{"formula": "a-SiO2/a-InGaZnO4 stack", "case": "Si atom (bonded to 4 O at 1.57 to 1.77 Å; 2.8 Å from the defect's centre; 4.6 Å into the amorphous SiO2 from the interface) at an O vacancy (charge +2; 3.2 Å into the amorphous SiO2 from the interface) in a stack", "xc": "PBEsol ΔSCF on HSE06 geometries", "remark": "atoms' shifts narrowly missed their lab check; one small model of the interface; includes a wider rearrangement of the stack; atoms move off their sites; the frozen core made Si's shifts 12% too large in test molecules", "final-state (screening) part of the Si 2p shift (relative to the same atom without the defect) [eV]": -0.08}